{"compound": "monoclinic Al3InN4", "space_group": "Cm", "system": "+0.5% uniaxial strain parallel to [001]", "method": "PET-OMAD-S (machine-learned potential)", "energy relative to the unstrained cell [meV/atom]": 0.230, "uniaxial stress, positive in tension [GPa]": 1.242}
{"compound": "monoclinic IrNa4O6Ru", "space_group": "C2", "system": "under 6 GPa", "method": "vdW-DF-cx", "magnetic moment [μB/atom]": 0.25}
{"compound": "trigonal AlAsIn2Sb2", "space_group": "P3m1", "system": "-1.6% equibiaxial strain in (0001)", "method": "GGA-PBEsol", "strain normal to the (0001) plane [%]": 0.993}
{"compound": "trigonal InN3ScY", "space_group": "P3m1", "system": "[11-20]–[0001] shear strain: +2.4%", "method": "HSEsol", "calculated band gap [eV]": 2.16}